1. NiRu (R-3m), (10-10) surface, 3.7 Å film: GGA-PBE (remark: doubtful: it includes the strain energy of another functional's geometry) E_surf 2.5 J/m2
2. HfSi4V (Amm2), (010) surface, 3.6 Å film: GGA-PBE E_surf 1.9 J/m2
3. MnP (Pnma), (100) surface, 10.4 Å film: r²SCAN (remark: doubtful: it includes the strain energy of another functional's geometry) E_surf 2.8 J/m2
4. Si2CGe (Pmn21), (100) surface, 6.7 Å film: GGA-PBE E_surf 0.6 J/m2